DFT results

formula  symmetry  method  formation energy [eV/atom]
SbP6  C2/m  r²SCAN+rVV10  0.04